First-principles data

Nb3Mg [Fm-3m] by DFT (PBE) (remark: doubtful: it includes the strain energy of another functional's geometry) => ΔE relative to Pm-3n 16.79 meV/atom